Calculated properties

Task: estimate the r²SCAN result for SrTi2SnO6 (P4/mmm) (at 4.5 GPa).
Answer: calculated band gap Eg 1.75 eV

Task: estimate the GW (G₀W₀@PBE) result for SnSiC2 (P-4m2) (-1.5% biaxial strain in the (110) plane).
Answer: calculated band gap Eg 1.56 eV

Task: estimate the GGA-PBE result for PbSiC2 (P3m1) (P3m1 order with 25% unlike pairs).
Answer: calculated band gap Eg 0.00 eV

Q: What does HSEsol give for GeSn5N8 (Pm)?
A: The calculated band gap Eg is 1.25 eV.

Q: What does r²SCAN give for Mo3ReS8 (P-6m2) (-3.6% biaxial strain in the (0001) plane)?
A: The calculated band gap Eg is 0.00 eV.

Q: What does HSE give for Ge4S2SeTe (Pm)?
A: The calculated band gap Eg is 1.06 eV.

Task: estimate the GFN1-xTB (tight binding) result for Si3C2 (Cm) (-1.6% uniaxial strain along [010]).
Answer: calculated band gap Eg 0.00 eV

Measurements on TlI (Cmcm) find a band gap of 2.79 eV.
Q: What does GGA-PBE give for TlI (Fm-3m)?
A: The calculated band gap Eg is 2.16 eV.

Q: What does PBE+D3(BJ) give for an isolated sheet of InS (on the lattice of InSe)?
A: The calculated band gap Eg is 1.14 eV.

Q: What does PBE+D3 give for GaAlB2N4 (Cm)?
A: The calculated band gap Eg is 3.98 eV.

Task: estimate the GGA-PBEsol result for AuAgSb (P4/nmm).
Answer: calculated band gap Eg 0.00 eV

Q: What does mBJ give for Ba2Bi2O5 (P21/c) (-2.4% biaxial strain in the (001) plane)?
A: The calculated band gap Eg is 2.92 eV.

Q: What does HSE give for an isolated sheet of CoCl2?
A: The calculated band gap Eg is 4.18 eV.

In experiments on ScPt (Pm-3m), the band gap is 0 eV (CsCl type, a metal, no gap).
Task: estimate the RPBE result for CsCl-type ScPt.
Answer: calculated band gap Eg 0.00 eV

Q: What does GGA-PBE give for Ti2CuAl (Cmmm) (at 2 GPa)?
A: The calculated band gap Eg is 0.00 eV.

Task: estimate the r²SCAN+rVV10 result for TaAs (I41md) (on the lattice of MoAs).
Answer: calculated band gap Eg 0.00 eV